Formula & Symmetry & Theory & Remark & Result \\
\hline
CrMoB8 & C2/m & PBEsol & - & minimum distance from Mo to its nearest neighbors 2.166 angstrom; maximum first-shell Mo–neighbour separation r$_{max}$ 2.295 angstrom \\
tungsten molybdenum oxide WMoO$_{6}$ & Imma & r2SCAN & doubtful: two programs disagree under PBEsol & minimum distance from Mo to its nearest neighbors 1.719 angstrom \\
intermetallic NbW$_{2}$Mo & Pm & r2SCAN & - & minimum distance from Mo to its nearest neighbors 2.755 angstrom; maximum first-shell Mo–neighbour separation r$_{max}$ 2.793 angstrom \\
Mo3 Re1 S4 Se4 & Pm & r2SCAN+D3(BJ) & - & minimum distance from Mo to its nearest neighbors 2.393 angstrom; maximum first-shell Mo–neighbour separation r$_{max}$ 2.571 angstrom \\
MoNbTi2O8 & C2/m & PBEsol & - & minimum distance from Mo to its nearest neighbors 1.986 angstrom; maximum first-shell Mo–neighbour separation r$_{max}$ 2.029 angstrom \\
intermetallic W$_{5}$Mo$_{2}$ & C2/m & PBE & - & minimum distance from Mo to its nearest neighbors 2.749 angstrom; maximum first-shell Mo–neighbour separation r$_{max}$ 2.756 angstrom \\
hafnium molybdenum nitride HfMo$_{3}$N$_{4}$ & C2/m & PBE & - & minimum distance from Mo to its nearest neighbors 2.155 angstrom; maximum first-shell Mo–neighbour separation r$_{max}$ 2.253 angstrom \\
tungsten molybdenum sulfide WMo$_{4}$S$_{10}$ & Cm & PBE+D3(BJ) & - & minimum distance from Mo to its nearest neighbors 2.397 angstrom; maximum first-shell Mo–neighbour separation r$_{max}$ 2.408 angstrom \\
intermetallic TaW$_{2}$Mo & P2/m & PBEsol & - & minimum distance from Mo to its nearest neighbors 2.736 angstrom; maximum first-shell Mo–neighbour separation r$_{max}$ 2.757 angstrom \\
W2Mo5CrN8 & Pm & PBEsol & - & minimum distance from Mo to its nearest neighbors 2.097 angstrom; maximum first-shell Mo–neighbour separation r$_{max}$ 2.213 angstrom \\
intermetallic MoPt$_{5}$ & Cm & LDA & - & minimum distance from Mo to its nearest neighbors 2.688 angstrom; maximum first-shell Mo–neighbour separation r$_{max}$ 2.833 angstrom \\
TiMo7 & C2/m & r2SCAN & - & minimum distance from Mo to its nearest neighbors 2.706 angstrom; maximum first-shell Mo–neighbour separation r$_{max}$ 2.753 angstrom \\
Mo$_{4}$Se$_{3}$Te$_{5}$ & Pm & rev-vdW-DF2 & - & minimum distance from Mo to its nearest neighbors 2.544 angstrom; maximum first-shell Mo–neighbour separation r$_{max}$ 2.729 angstrom \\
intermetallic WMo$_{3}$ & P2/m & PBEsol & - & minimum distance from Mo to its nearest neighbors 2.709 angstrom; maximum first-shell Mo–neighbour separation r$_{max}$ 2.717 angstrom \\
intermetallic WMo & P2/m & PBEsol & - & minimum distance from Mo to its nearest neighbors 2.715 angstrom; maximum first-shell Mo–neighbour separation r$_{max}$ 2.726 angstrom \\
titanium molybdenum nitride TiMo$_{3}$N$_{4}$ & P2/m & r2SCAN & - & minimum distance from Mo to its nearest neighbors 2.153 angstrom; maximum first-shell Mo–neighbour separation r$_{max}$ 2.196 angstrom \\